Computed values

Within PW91, rhombohedral scandium indium oxide ScInO3 (space group R32, no. 155) ((0001) in-plane biaxial strain of +1%) is found to have a calculated smallest direct gap of 3.014 eV.